TiAu3 (Pmmn) by r2SCAN+rVV10 → calculated band gap 0.00 eV
Ga2AlPAs2 (Imm2) by DFT-PBEsol → longest distance from P to its first shell of neighbours 2.386 Å
SnS (P21/m), +2% biaxial strain parallel to (001), zero out-of-plane strain by r2SCAN+rVV10 → mean distance to the nearest neighbour 2.628 Å, shortest distance from Sn to its first shell of neighbours 2.628 Å, longest distance from Sn to its first shell of neighbours 3.339 Å
MnCoP (P-62m) by DFT (r2SCAN) → bulk modulus 171 GPa
Co4PdCu (P-6) by WC → net moment 1.18 μB per atom
Hg5ZnSe5Te (P3), +3% biaxial strain parallel to (0001), zero out-of-plane strain by OFR2 → energy relative to the unstrained cell 16.49 meV/atom, mean in-plane stress, positive in tension 2.987 GPa
C7H9NO2S (P1), +1.5% biaxial strain parallel to (100), zero out-of-plane strain by rVV10 (remark: doubtful: the cell isn't fully relaxed) → hole mass (harmonic mean over directions) 5.016 m_e, energy relative to the unstrained cell 0.388 meV/atom, mean in-plane stress, positive in tension 0.531 GPa
InAl5As3P3 (P3m1) by DFT-PBEsol → energy of formation -0.43 eV per atom
CsKCa2As2 (P4mm) by HSE06+BSE → median energy of the optical transitions 3.565 eV
Cu5InF8 (C2/m) by hybrid DFT (HSE06) → calculated band gap 2.07 eV
Rb3SbTe4 (I-43m) by BEEF-vdW → volume 45.7 Å³ per atom
Zr3IrCoNiAl3 (P-6), under biaxial strain of +3.6% in the (0001) plane by LAK → density of states within about 0.2 eV of the Fermi level 0.425 states/eV per atom